Simulation summary

the gas-phase insertion SiBr4 + SiH2 → SiH2BrSiBr3; ωB97X-D3(BJ); Hirshfeld charge on the less positive Si at the reaction site in the product: 0.19 e; Hirshfeld charge on the more positive Si at the reaction site in the product: 0.22 e